Crystal & System & Functional & Remark & Mean out-of-plane polar cation-anion offset in the bulk [Å] \\
\hline
short-circuited Mo(110)/wurtzite Al0.75Y0.25N(0001)/Mo(110) capacitor & 8 cation layers, ordered zigzag-chain alloy, bcc Mo electrodes lattice-matched to the film, monodomain & r2SCAN+rVV10 & not checked against measurements & 0.57 \\
short-circuited TaN(111)/Al0.86Sc0.14N(0001)/TaN(111) capacitor with a wurtzite film and N-terminated electrodes & idealized single-domain stack with sharp interfaces, film of 8 cation planes with minority cations ordered in zigzag chains, its in-plane lattice imposed on TaN (NaCl prototype) & r2SCAN+rVV10 & not checked against measurements & 0.56 \\
a shorted capacitor of wurtzite Al0.67Sc0.33N (0001) between Ti-ended TiN(111) electrodes & 8 cation planes thick, ordered alloy with zigzag chains of the rarer cation, rock-salt TiN strained to fit the film, single domain, with 1/3 F added for each outermost cation at its top interface, polarized toward the top interface & r2SCAN+rVV10 & not checked against measurements & 0.50 \\
TaN/o-Hf0.5Zr0.5O2/TaN stack in short circuit ((001)-oriented Pca2_1 film, Ta-terminated (111) electrodes) & cation-ordered monodomain film of 10 cation layers, rocksalt TaN electrodes strained to the film lattice, sharp interfaces, P relative to cubic fluorite & r2SCAN+rVV10 & not checked against measurements & 0.29 \\
short-circuited ZrN(111)/Ga0.67Sc0.33N(0001)/ZrN(111) capacitor with a wurtzite film and N-terminated electrodes & idealized single-domain stack with sharp interfaces, film of 8 cation planes with minority cations ordered in zigzag chains, its in-plane lattice imposed on ZrN (NaCl prototype) & r2SCAN+rVV10 & not checked against measurements & 0.58 \\
slab of Pca2_1 Hf0.5Zr0.5O2(111) in contact on both sides with the (111) surface of short-circuited platinum electrodes & 6 cation planes thick, ordered alloy, fcc Pt strained to fit the film, abrupt single-domain model, polarization counted from cubic fluorite, with W in place of all the outermost cations and 1 O added for each outermost cation at its top interface, polarized toward the top interface & r2SCAN+rVV10 & not checked against measurements; the film became distorted at an interface & 0.17 \\
a shorted capacitor of wurtzite Ga0.67Sc0.33N (0001) between Zr(0001) electrodes & 8 cation planes thick, ordered alloy with zigzag chains of the rarer cation, hcp Zr strained to fit the film, single domain & r2SCAN+rVV10 & not checked against measurements & 0.58 \\
short-circuited stack of SrO-terminated SrRuO3(001) bottom electrode, tetragonal P4mm PbTiO3 (001) film and Au(001) top electrode & N = 17 cation planes, TiO2 termination, cubic-perovskite SrRuO3 and fcc Au strained into registry with the film, abrupt monodomain model, P down obtained spontaneously from P up & r2SCAN+rVV10 & not checked against measurements & 0.41 \\